Simulation summary

formula  system  functional  remark  E(+1/-1) − EV, with EV of amorphous Si3N4 [eV]
an N vacancy near the interface of SiO2 on Si3N4 (model 2)  1.2 Å into the amorphous Si3N4 from interface 2, at a site bonded to 3 Si  DFT-r2SCAN  one site in one model; the defect moves or rebonds away from this site; the same calculation in HSE06 missed its lab check  1.49